Computed values

* gaseous SbMe2(OSiMe3), name: dimethyl(trimethylsiloxo)antimony: ωB97M-V//ωB97X-D3(BJ) (remark: the ion is at best metastable) Sb(5p) character of the attached electron's orbital at the anion's equilibrium geometry 75 %, O(2p) character of the attached electron's orbital at the anion's equilibrium geometry 13 %, share of the attached electron's orbital in the relaxed anion not accounted for by the isolated atoms' occupied shells 5 %, RMS radius of the excess-electron orbital in the relaxed anion 2.2 Å